Computed values

reaction Rh(Me-amd)(CO)2* → Rh(Me-amd)(CO)* + CO* on Rh(111) precovered with 23.5 B per nm², 1.57 nm² cell, Me-amd: N,N'-dimethylacetamidinate; RPBE//rev-vdW-DF2 (remark: the layer has a lower arrangement that the search missed; the surface itself rearranges; the search may have missed a lower arrangement of the layer); transition-state energy referenced to the vapour-phase reactant: 1.06 eV; TS energy shift, covered minus clean surface, gas-referenced: 1.64 eV
H abstraction from CH3OH* forming CH3O* and H* on Mo(110) functionalized with 2.3 acac per nm², 1.75 nm² cell, acac: acetylacetonate; optB88-vdW//rev-vdW-DF2 (remark: the same calculation in rev-vdW-DF2 missed its lab check on clean surfaces' barriers; the layer has a lower arrangement that the search missed; the barrier may be too high, as the path starts above the reactants' lowest state; any barrier to entering the layer is left out); transition-state energy referenced to the vapour-phase reactant: -0.19 eV
the reaction Ru(Me-amd)2(CO)2* → Ru(CH3NC(CH3)NCH2)(Me-amd)(CO)2* + H* on Ru(0001) precovered with 5.7 CO per nm², 1.59 nm² cell, Me-amd: N,N'-dimethylacetamidinate; RPBE//rev-vdW-DF2; transition-state energy referenced to the vapour-phase reactant: 1.89 eV